Computed values

According to LDA, Mg8Si3Ge in Pm-3m, no. 221 has a ΔE_f of -0.21 eV per atom.
According to GGA-PBEsol, HfWCN in P3m1, no. 156 has a B_0 of 310 GPa.